TM predicts that L12 Ir3Ti (under an applied pressure of 2 GPa) has a density of states N(E) averaged over approximately EF ± 0.2 eV of 0.671 states/eV per atom and a ⟨vF⟩ of 4.748 10⁵ m/s.
AM05 predicts that CuPdTi2 [P4/mmm] (constrained to the Sc2PdCu lattice) has a density of states N(E) averaged over approximately EF ± 0.2 eV of 1.605 states/eV per atom, a ⟨vF⟩ of 1.968 10⁵ m/s and a largest on-site spin moment of 0.001 Bohr magnetons.